{"compound": "CuY2PSe2", "space_group": "I-4m2", "method": "SevenNet-0 (machine-learned potential)", "formation energy [eV per atom]": -1.0}
{"compound": "C2As2F12N2Te4", "space_group": "P21/c", "system": "pressurized to 1 GPa", "method": "rVV10", "remark": "doubtful", "hole mass (harmonic mean over directions) [m_e]": 2.613}
{"compound": "Ag2Sn3GeAs6", "space_group": "P1", "method": "DFT-PBEsol", "volume [Å³ per atom]": 26}
{"compound": "Zr2CoNi3Ge3", "space_group": "Amm2", "method": "DFT-r2SCAN", "density of states within about 0.2 eV of the Fermi level [states/eV per atom]": 0.621}